Simulation summary

## fourth transition state in the aqueous cleavage of the Ge-N bond of GeF3-NH2 (a cluster model of the oxidised surface of a nitride of Ge) by H2O2 (keeping its O-O bond), 3 further explicit waters, etchant at 1 mol/L, associative path; at this point: Ge-O forms
ωB97M-V/SMD//B3LYP-D4 results
Ge–N(leaving group) Wiberg bond index: 0.53
IAO atomic charge at the Ge centre: 1.84 e
IAO charge on the leaving N: -0.74 e
Wiberg bond order of the Ge–O bond being formed: 0.03